First-principles data

At the r2SCAN meta-GGA level, In<sub>32</sub>Te<sub>15</sub>S<sub>31</sub>Cl<sub>2</sub> (Cm) shows a ρ<sub>calc</sub> of 4.27 g/cm³, a decomposition energy ΔE<sub>d</sub> (compound minus competing phases) of 43 meV per atom and a cohesive energy per atom of 3.21 eV atom⁻¹.

According to r2SCAN meta-GGA, Mg<sub>2</sub>Hf<sub>5</sub>O<sub>12</sub> (P-1) has a ρ<sub>calc</sub> of 8.58 g/cm³, a decomposition energy ΔE<sub>d</sub> (compound minus competing phases) of 42 meV per atom and a cohesive energy per atom of 7.23 eV atom⁻¹.

At the r²SCAN+rVV10 level, EuIn<sub>16</sub>HfAs<sub>6</sub>Se<sub>36</sub> (P1) shows a ρ<sub>calc</sub> of 5.50 g/cm³, a decomposition energy ΔE<sub>d</sub> (compound minus competing phases) of 56 meV per atom and a cohesive energy per atom of 3.37 eV atom⁻¹.

According to DFT-LDA, Ru<sub>3</sub>Ge (C2/m) has a ρ<sub>calc</sub> of 11.78 g/cm³, a decomposition energy ΔE<sub>d</sub> (compound minus competing phases) of 130 meV per atom and a density of states at the Fermi level of 0.76 per eV per atom.

According to r2SCAN meta-GGA, marcasite-type NiN<sub>2</sub> has a ρ<sub>calc</sub> of 5.96 g/cm³, a cohesive energy per atom of 4.59 eV atom⁻¹ and a density of states at the Fermi level of 0.19 per eV per atom.

According to rev-vdW-DF2, Pr<sub>4</sub>O<sub>3</sub>I<sub>4</sub> (Pmm2) has a ρ<sub>calc</sub> of 6.11 g/cm³ and a decomposition energy ΔE<sub>d</sub> (compound minus competing phases) of 7 meV per atom.

At the r2SCAN meta-GGA level, FeRuGa6 (Cmmm) shows a ρ<sub>calc</sub> of 7.22 g/cm³, a decomposition energy ΔE<sub>d</sub> (compound minus competing phases) of 7 meV per atom and a cohesive energy per atom of 3.74 eV atom⁻¹.

At the r2SCAN meta-GGA level, GeWO<sub>5</sub> (P4/n) shows a ρ<sub>calc</sub> of 6.53 g/cm³, a decomposition energy ΔE<sub>d</sub> (compound minus competing phases) of 47 meV per atom and a cohesive energy per atom of 5.78 eV atom⁻¹.

Experiment gives Zn2SiO4 (willemite, R-3) a density of 4.04 g/cm³ (specific gravity of natural mineral). At the r2SCAN meta-GGA level, Zn<sub>2</sub>SiO<sub>4</sub> phase IV shows a ρ<sub>calc</sub> of 4.59 g/cm³, a decomposition energy ΔE<sub>d</sub> (compound minus competing phases) of 45 meV per atom and a cohesive energy per atom of 4.93 eV atom⁻¹.

According to r2SCAN meta-GGA, Sr<sub>2</sub>Cu<sub>2</sub>ZnO<sub>2</sub>Te<sub>2</sub> (I4/mmm) has a ρ<sub>calc</sub> of 6.41 g/cm³, a decomposition energy ΔE<sub>d</sub> (compound minus competing phases) of 55 meV per atom and a cohesive energy per atom of 4.03 eV atom⁻¹.

At the r2SCAN meta-GGA level, TiTaWC<sub>3</sub> (Cmcm) shows a ρ<sub>calc</sub> of 11.89 g/cm³, a decomposition energy ΔE<sub>d</sub> (compound minus competing phases) of 42 meV per atom, a cohesive energy per atom of 7.86 eV atom⁻¹ and a density of states at the Fermi level of 0.11 per eV per atom.

At the r²SCAN+D4 level, Pt<sub>3</sub>Bi<sub>4</sub> (R-3m) shows a ρ<sub>calc</sub> of 13.34 g/cm³, a decomposition energy ΔE<sub>d</sub> (compound minus competing phases) of 74 meV per atom and a density of states at the Fermi level of 0.49 per eV per atom.

At the r²SCANh level, InGa<sub>14</sub>SnO<sub>24</sub> (P1) shows a ρ<sub>calc</sub> of 6.05 g/cm³ and a decomposition energy ΔE<sub>d</sub> (compound minus competing phases) of 44 meV per atom.

According to r2SCAN meta-GGA, NbMoO<sub>4</sub> (P2<sub>1</sub>) has a ρ<sub>calc</sub> of 6.14 g/cm³, a decomposition energy ΔE<sub>d</sub> (compound minus competing phases) of 32 meV per atom and a cohesive energy per atom of 6.35 eV atom⁻¹.

According to r2SCAN meta-GGA, HoTe<sub>2</sub> (Pnnm) has a ρ<sub>calc</sub> of 6.67 g/cm³ and a decomposition energy ΔE<sub>d</sub> (compound minus competing phases) of 53 meV per atom.

At the r²SCAN+rVV10 level, Cs<sub>2</sub>AgAlF<sub>6</sub> (Fm-3m) shows a ρ<sub>calc</sub> of 5.32 g/cm³, a decomposition energy ΔE<sub>d</sub> (compound minus competing phases) of -25 meV per atom and a cohesive energy per atom of 4.47 eV atom⁻¹.

At the r2SCAN meta-GGA level, ScPdSi (Pnma) shows a ρ<sub>calc</sub> of 6.01 g/cm³, a decomposition energy ΔE<sub>d</sub> (compound minus competing phases) of -24 meV per atom, a cohesive energy per atom of 5.27 eV atom⁻¹ and a density of states at the Fermi level of 0.49 per eV per atom.

According to r2SCAN meta-GGA, Mn8CoNi3Al4 (P-43m) has a ρ<sub>calc</sub> of 6.35 g/cm³, a decomposition energy ΔE<sub>d</sub> (compound minus competing phases) of 37 meV per atom, a cohesive energy per atom of 3.99 eV atom⁻¹ and a density of states at the Fermi level of 0.48 per eV per atom.

At the r²SCAN+rVV10 level, SbO(PO4) (C2/c) shows a ρ<sub>calc</sub> of 4.49 g/cm³, a decomposition energy ΔE<sub>d</sub> (compound minus competing phases) of -104 meV per atom and a cohesive energy per atom of 4.90 eV atom⁻¹.

According to r2SCAN meta-GGA, CsTlP2S6 (Pmmn) has a ρ<sub>calc</sub> of 3.45 g/cm³, a decomposition energy ΔE<sub>d</sub> (compound minus competing phases) of 2 meV per atom and a cohesive energy per atom of 3.34 eV atom⁻¹.

At the r2SCAN meta-GGA level, Sr3Ni2O6 (R-3c) shows a ρ<sub>calc</sub> of 5.67 g/cm³, a decomposition energy ΔE<sub>d</sub> (compound minus competing phases) of 1 meV per atom and a cohesive energy per atom of 5.09 eV atom⁻¹.

At the r2SCAN meta-GGA level, MgSc<sub>8</sub>(SH)<sub>6</sub>Se<sub>2</sub>S<sub>8</sub> (C2) shows a ρ<sub>calc</sub> of 2.63 g/cm³, a decomposition energy ΔE<sub>d</sub> (compound minus competing phases) of 48 meV per atom and a cohesive energy per atom of 4.54 eV atom⁻¹.

Experiment gives NaSbTe2 (cubic, Fm-3m) a density of 5.24 g/cm³ (calculated from lattice parameters; quenched, metastable). According to r²SCAN+rVV10, NaSbTe<sub>2</sub> (R-3m) has a ρ<sub>calc</sub> of 5.36 g/cm³, a decomposition energy ΔE<sub>d</sub> (compound minus competing phases) of -30 meV per atom and a cohesive energy per atom of 2.77 eV atom⁻¹.

At the r²SCAN+rVV10 level, Ti5ZnSb3 (P63/mcm) shows a ρ<sub>calc</sub> of 7.06 g/cm³, a decomposition energy ΔE<sub>d</sub> (compound minus competing phases) of -55 meV per atom, a cohesive energy per atom of 4.46 eV atom⁻¹ and a density of states at the Fermi level of 0.45 per eV per atom.

At the r2SCAN meta-GGA level, BaLaTiN3 (P21/c) shows a ρ<sub>calc</sub> of 5.70 g/cm³ and a cohesive energy per atom of 5.75 eV atom⁻¹.

According to r²SCAN+rVV10, ScMoCo<sub>2</sub>SiAs (Pmn2<sub>1</sub>) has a ρ<sub>calc</sub> of 7.46 g/cm³, a decomposition energy ΔE<sub>d</sub> (compound minus competing phases) of 164 meV per atom, a cohesive energy per atom of 5.27 eV atom⁻¹ and a density of states at the Fermi level of 0.35 per eV per atom.

According to r²SCANh, Rb31BaAcTi7O32 (P1) has a ρ<sub>calc</sub> of 4.08 g/cm³ and a decomposition energy ΔE<sub>d</sub> (compound minus competing phases) of 16 meV per atom.

At the r2SCAN meta-GGA level, CaY<sub>2</sub>MgAl<sub>2</sub>Hf<sub>2</sub>O<sub>12</sub> (I-42d) shows a ρ<sub>calc</sub> of 5.74 g/cm³ and a cohesive energy per atom of 6.90 eV atom⁻¹.

According to r2SCAN meta-GGA, SrFe<sub>7</sub>Sc<sub>15</sub>InS<sub>32</sub> (Cm) has a ρ<sub>calc</sub> of 3.20 g/cm³, a decomposition energy ΔE<sub>d</sub> (compound minus competing phases) of 47 meV per atom and a cohesive energy per atom of 5.11 eV atom⁻¹.

At the r²SCAN+U level, NiTa<sub>2</sub>O<sub>6</sub> (Pbcn) shows a ρ<sub>calc</sub> of 8.54 g/cm³ and a decomposition energy ΔE<sub>d</sub> (compound minus competing phases) of 9 meV per atom.

At the r2SCAN meta-GGA level, Nd2Ti3O9 (P-3c1) shows a ρ<sub>calc</sub> of 5.60 g/cm³ and a decomposition energy ΔE<sub>d</sub> (compound minus competing phases) of 50 meV per atom.

According to r2SCAN meta-GGA, Zr<sub>2</sub>NiGe<sub>2</sub>PS (P4/nmm) has a ρ<sub>calc</sub> of 6.54 g/cm³, a decomposition energy ΔE<sub>d</sub> (compound minus competing phases) of 29 meV per atom, a cohesive energy per atom of 5.38 eV atom⁻¹ and a density of states at the Fermi level of 0.40 per eV per atom.